| Compound | Case | Theory | Remark | Result |
|---|---|---|---|---|
| amorphous In-Ga-Zn oxide (In:Ga:Zn = 5:1:3) | Zn atom (bonded to 4 O at 1.92 to 2.11 Å), defect-free, quenched sample 4 | r2SCAN | such values missed their lab check; a learned potential made the glass | quadrupole coupling C_Q of ⁶⁷Zn 25.5 MHz; field-gradient asymmetry η 0.07 |
| amorphous InGaZnO4 (cooled at 3 K/ps) | Zn atom (bonded to 5 O at 1.91 to 2.27 Å), defect-free, quenched sample 8 | r²SCAN with semicore states | such values missed their lab check; a learned potential made the glass | quadrupole coupling C_Q of ⁶⁷Zn 16.8 MHz |
| a-InGaZnO (In:Ga:Zn = 1:3:6) | Zn atom (bonded to 4 O; 3.77 Å from the defect) at an O vacancy holding one H (charge -1; as H on metal; the missing O was bonded to 1 In, 2 Ga and 1 Zn; nearest metals Ga at 1.7 Å, Ga at 1.7 Å, Zn at 1.9 Å, In at 2.6 Å and Ga at 3.2 Å) | r2SCAN | such values missed their lab check; a learned potential made the glass; metals trap two of the electrons, and in HSE06 such forms are almost never as stable as charge +1 | quadrupole coupling C_Q of ⁶⁷Zn 19.8 MHz; field-gradient asymmetry η 0.86 |
| amorphous In-Ga-Zn oxide (In:Ga:Zn = 1:1:2) | Zn atom (bonded to 4 O; 2.91 Å from the defect) at an O vacancy (charge 0; the missing O was bonded to 1 In, 1 Ga and 2 Zn; nearest metals Zn at 1.8 Å, Ga at 2.1 Å, In at 2.5 Å, Zn at 2.6 Å and Zn at 2.9 Å) | HSE06 on r²SCAN geometries | such values missed their lab check; a learned potential made the glass | quadrupole coupling C_Q of ⁶⁷Zn 24.4 MHz |